Computed values

| compound | system | method | remark | Zn–C bond length [Å] | length of the shortest bond from zinc to surface oxygen [Å] | length of the longest bond from zinc to surface oxygen [Å] | z − z(top heavy atom of the adsorbate-free surface) [Å] |
|---|---|---|---|---|---|---|---|
| (111) face of TiN with a full O adlayer, one-third H-capped, occupying the positions of the missing next N layer | Zn atom (in C2H5Zn; bonded to C, and to 3 O of the surface) of the adsorbed product of the step O-H* + ZnEt2 → O-ZnEt* + C2H6, areal coverage of 1.08 per square nanometer | r2SCAN+rVV10 | an idealized termination; the product may have lower forms | 1.93 | 1.96 | 2.27 | 1.3 |